First-principles data

[harmonic transition-state theory on RPBE//rev-vdW-DF2] elementary step AlBr₂* + * → AlBr* + Br* on Al₃Ta(110) with Al termination (remark: the surface itself rearranges): log10 of the site-normalized backward rate constant in s⁻¹ at unit coverages, 300 °C = 11.9
[harmonic transition-state theory on RPBE//rev-vdW-DF2] CoH(PF₃)₄* dissociation to Co(PF₃)₄* + H* on the CoAl(110) surface exposing both Al and Co: log10 of the site-normalized backward rate constant in s⁻¹ at unit coverages, 300 °C = 6.7, log₁₀ of the surface reaction probability per collision from the gas phase at 300 °C = -13.5
[harmonic transition-state theory on optB88-vdW//rev-vdW-DF2] reaction TaH3(cyclo[CCHCHCHCH])(Cp)* → TaH3(Cp)* + cyclo[CCHCHCHCH]* on Si-terminated TaSi2(10-12) (remark: the same calculation in rev-vdW-DF2 missed its lab check on barriers; the surface itself rearranges; the barrier may be too low, as DFT didn't follow the whole path): log10 of the site-normalized backward rate constant in s⁻¹ at unit coverages, 300 °C = 1.5
[harmonic transition-state theory on rev-vdW-DF2] breakdown of CHC(C)O* into CCO* and CH* on an Rh(211) surface carrying a preadsorbed O layer of 16.9 atoms per nm², 1.07 nm² of surface per periodic cell (remark: this method missed its lab check on clean surfaces' barriers; the surface itself rearranges; an adsorbed state may be short-lived; the layer rearranges into a lower form than its reference; the layer has a lower arrangement that the search missed; the layer rearranges into a higher form than its reference, and a lower one may exist; may include a further rebuilding of the surface; the layer is metastable): log10 of the site-normalized backward rate constant in s⁻¹ at unit coverages, 300 °C = -0.5